Computed values

With DFT (PBE), we obtain for In2CO (11-20) (P3m1, trigonal) (thickness t = 3.7 Å) a calculated Eg of 0.35 eV.

With DFT (PBEsol), we obtain for ordered Mg0.75Zn0.25O (Pm-3m, cubic) a volume per atom of 9.4 Å³ per atom.

Calculations on a V_C^{0} center (site 1 of 2) in TaC (P63mc, hexagonal) (supercell of 32 atoms, under tantalum-rich conditions) with PW91 (remark: doubtful: it includes the strain energy of another functional's geometry) yield a formation energy E_f of 1.17 eV.

Calculations on As2CrO6 (P-31m, trigonal) with DFT (PBEsol) (remark: doubtful) yield an average distance from each atom to its closest neighbor of 1.899 Å, an a-axis lattice constant of 4.858 Å, a c of 4.470 Å and a mean As–neighbor distance (6 nearest neighbors) of 1.873 Å.

Calculations on the (11-20) surface of PdCoOSe (R3m) (7.9 Å film) with MACE-MPA-0 (machine-learned potential) yield a surface formation energy of 0.35 J m-2.

Calculations on In3AgNi (11-20) (P3m1, trigonal) (thickness t = 9.3 Å) with DFT (PBEsol) yield a N(E) within ~0.2 eV of EF of 0.474 states/eV per atom.

With DFT (PBEsol), we obtain for a thin film exposing the (11-20) face of PdLi (≈10 Å thick, Li → Zn substitution at the outermost Li sites) (remark: doubtful) a N(E) within ~0.2 eV of EF of 0.376 states/eV per atom.

Calculations on ordered Hf0.5Ti0.5Ge (010) (Amm2, orthorhombic) (thickness t = 3.8 Å) with AM05 yield a N(E) within ~0.2 eV of EF of 1.083 states/eV per atom.

With DFT (LDA), we obtain for B3N2As (100) (Imm2, orthorhombic) (thickness t = 7.1 Å) a surface formation energy of 0.83 J m-2.

Calculations on zinc-blende AlP (110) (thickness t = 7.7 Å) with DFT (PBE) yield a calculated Eg^dir of 1.800 eV. Measurements on bulk AlP (F-43m) find a smallest direct gap of 3.6 eV (298 K, at zone centre).

With PBE+D3(BJ), we obtain for a V_In^{0} center in ordered In0.25Ga0.75Se (P3m1, trigonal) ((0001) biaxial strain ε = -1%, 32-atom cell, relative to the pure elements) a formation energy E_f of 2.87 eV.

With PBE+D3(BJ), we obtain for a V_S^{0} center in ordered AlSe0.5S0.5 (P-6m2, hexagonal) (32-atom supercell) an average outward relaxation of the first-neighbor shell around the defect of -0.178 Å and a largest atomic shift in the host crystal of 0.179 Å.